DFT results

hydroxylated hexagonal La₂O₃(0001) (rearranged, surface OH) with 3.3 HCl/nm² adsorbed, 1.20 nm² cell by HSE06//r²SCAN+rVV10 (remark: a rebuilt layer, which a real surface needn't reach) => LUMO energy of the top half of the slab with respect to the vacuum level -1.63 eV